When trigonal ZrHf<sub>4</sub>S<sub>6</sub>Se<sub>4</sub> [P3m1] (at 2 GPa) is calculated with rev-vdW-DF2, the volume is 22 Å3/atom.
When orthorhombic Ni<sub>4</sub>Pd<sub>3</sub> [Imm2] (spins ferromagnetic) is calculated with HISS, the electronic density of states near the Fermi level (within about 0.4 eV) is 0.281 states/eV per atom, the spin polarisation in the vicinity of the Fermi level is -28.99 % and the largest on-site spin moment is 1.402 μB.
We ran LAK on cubic SrTiF<sub>6</sub> (strontium hexafluorotitanate) [Fm-3m] and found that its theoretical E<sub>gap</sub> is 5.6 eV.
We ran LDA on triclinic C<sub>16</sub>H<sub>11</sub>IO [P1] and found that its hole effective mass m<sub>h</sub>* harmonically averaged over directions is 2.525 mₑ.
We ran HSE06+BSE on monoclinic C<sub>2</sub>H<sub>9</sub>N<sub>4</sub>O<sub>4</sub>Sb [Cc] and found that its binding energy of the lowest Q = 0 exciton is 1.626 eV, its energy of the lowest optically active exciton is 3.587 eV and its refractive index n at 589 nm with electron-hole interaction is 1.858.
We ran vdW-DF on orthorhombic Ti<sub>5</sub>Co<sub>6</sub>Nb [Cmmm] and found that its net magnetization is 0.5 μ_B/atom.
When tetragonal CrSrLi<sub>2</sub>O<sub>4</sub> [I-42m] is calculated with HSE06, the bulk modulus K is 88 GPa.
We ran MACE-MPA-0 (machine-learned potential) on tetragonal Pd<sub>2</sub>PtFeMn<sub>2</sub> [P4mm] (-1.5% uniaxial strain along [110]) (remark: not the ground state) and found that its volume is 15 Å3/atom.